Calculated properties

Q: What does ωB97M-V//ωB97X-D3(BJ) give for gaseous Ru(acac)2(NH2)2(CO) (acac: acetylacetonate) (remark: a species has a lower, rearranged form)?
A: The ground-state spin multiplicity is 1.

Q: What does DD-PBE0 on HSE06 geometries give for Tc at the Hf position in monoclinic HfO2 in P21/c (charge -2, spin 1/2, about C1 symmetry, nucleus: Tc with 6 O at 2.07 to 2.33 Å, part of the defect and with the most spin) (remark: transition-metal guests' couplings missed their lab check; the orbital term is left out, and may be large)?
A: The isotropic ⁹⁹Tc hyperfine coupling a is -370 MHz and the axial ⁹⁹Tc hyperfine coupling b (A∥ = a + 2b) is 98.1 MHz.

Q: What does rev-vdW-DF2 give for the surface reaction H2(a) → 2 H(a) on rhodium (211) precovered with 2.2 hfac per square nanometre (1.78 nm² cell, hfac: hexafluoroacetylacetonate) (remark: this method missed its lab check on clean surfaces' barriers; the search may have missed a lower arrangement of the layer; the clean surface's cell may differ in width)?
A: The energy of the transition state less that on the clean surface, both relative to the gas is 0.27 eV.

Task: estimate the r2SCAN on r2SCAN+rVV10 geometries result for an N atom (in C6H18N3Zr; bonded to 2 C and Zr; one of 3 alike) of the adsorbed product of the step O-H* + Zr(NMe2)4 → O-Zr(NMe2)3* + HNMe2 on Ge(100)-2×1 surface saturated with H–Ge–Ge–OH dimers, all oriented the same way within a row (θ = 0.78 nm⁻²) (remark: the product may have lower forms).
Answer: Bader charge of N (ground state) -1.31 e, Bader charge of N (with the core hole, counting its charge) -1.21 e, adsorbate's gain of Bader electrons with the core hole (which overstates the charge transfer) 0.15 and range of the initial-state N 1s shifts over the like atoms (highest less lowest) 0.09 eV